Simulation summary

- Pca2_1 ZrO₂ (011) slab in vacuum (8 cation layers), polar c axis, 1 × (3 O → 2 N) per 38 Å² cell on each surface: r2SCAN+rVV10 (remark: not checked against measurements; includes the effect of the field from its faces' net charge; it may have no barrier to the lower form; rough, as the bare film leaves this phase; only metastable) formation energy from the clean slab per 2 N substituted for 3 O (NH₃ consumed, H₂O released, negative if exothermic) 5.220 eV
- dissociation of adsorbed Si₂Cl₆ into 2 adsorbed SiCl₃ on the Ni/Si-terminated NiSi(111) surface: RPBE//rev-vdW-DF2 (remark: not checked against measurements) ΔE_rxn (species adsorbed separately) -1.47 eV